Simulation summary

| compound | space group | method | heat of formation [eV/atom] |
|---|---|---|---|
| BaPt2O4 | I41/a, no. 88 | r²SCAN | -1.38 |
| Fe2CrBr8 | Cm | r²SCAN+U+rVV10 | -0.73 |
| RbLiCuBr4 | P-1, no. 2 | r²SCAN+rVV10 | -1.21 |
| Sn2AsP | R3m, no. 160 | r²SCAN+rVV10 | 0.02 |